crystal	symmetry	case	functional	remark	formation energy E_f [eV]
ScNi8Au3	R3m	neutral Au vacancy (next to 1 Au, 12 Ni and 3 Sc), 36-atom cell, from the pure elements	vdW-DF2	doubtful: it includes the strain energy of another functional's geometry	0.52
SnGe2Si3N8	Imm2, No. 44	neutral missing silicon atom (4-fold site), 28-atom cell, chemical potentials of the pure elements	HSE06	doubtful: it includes the strain energy of another functional's geometry	8.35
Cs2K2CdP2	R-3m, No. 166	neutral potassium-on-cesium antisite defect, 49-atom cell, chemical potentials of the pure elements	rev-vdW-DF2	doubtful: it includes the strain energy of another functional's geometry	0.10
Zr3ZnN	Cmcm, No. 63	neutral missing zirconium atom (15-fold site), 30-atom cell, chemical potentials of the pure elements	PET-OMat-S (machine-learned potential)	-	3.04
Pt2PdAl	Fmmm, No. 69	neutral missing platinum atom (12-fold site), 32-atom cell, chemical potentials of the pure elements	r²SCAN	-	1.89
ordered SrGa0.5Al3.5	P-4m2, No. 115	neutral missing aluminum atom (site 4 of 5), 40-atom cell, chemical potentials of the pure elements	PBEsol	doubtful	0.92
NbMo3S2Se6	P3m1	neutral Mo interstitial, 36-atom cell, from the pure elements	vdW-DF-cx	doubtful: it includes the strain energy of another functional's geometry	1.60
PdSn2	Fm-3m	neutral Pd-on-Sn antisite, 24-atom cell, Sn-rich	vdW-DF3-opt1	doubtful: it includes the strain energy of another functional's geometry	1.38
NbMoSn2S8	Pmm2, No. 25	neutral molybdenum-on-tin antisite defect (site 1 of 2), 24-atom cell, chemical potentials of the pure elements	LAK	doubtful: it includes the strain energy of another functional's geometry	-2.06
Mg2CdHgTe4	I-4	neutral Mg vacancy (site 2 of 2), 32-atom cell, from the pure elements	vdW-DF-cx	doubtful: it includes the strain energy of another functional's geometry	3.61
InAlPSb	Cm, No. 8	neutral missing aluminum atom (site 3 of 4), 32-atom cell, chemical potentials of the pure elements	HSE06	doubtful: it includes the strain energy of another functional's geometry	3.19
LaNi3Cu2	P6/mmm	neutral La interstitial, 36-atom cell, from the pure elements	r2SCAN+SOC	doubtful: it includes the strain energy of another functional's geometry	0.85
MnSbTe	-	neutral tellurium-on-antimony antisite defect in a sheet, 36-atom cell, chemical potentials of the pure elements	MACE-MPA-0 (machine-learned potential)	-	-0.69
Mg2CdHg4Te7	Cm, No. 8	neutral tellurium self-interstitial, 42-atom cell, chemical potentials of the pure elements	SevenNet-l3i5 (machine-learned potential)	-	1.08
Sc4SnC2Sb	P-6m2, No. 187	neutral missing antimony atom, 32-atom cell, chemical potentials of the pure elements	HSE06	doubtful: it includes the strain energy of another functional's geometry	1.71
Ta3PbS6	P6_3/mcm, No. 193	neutral lead-on-sulfur antisite defect, 40-atom cell, chemical potentials of the pure elements	PET-OMat-S (machine-learned potential)	-	3.26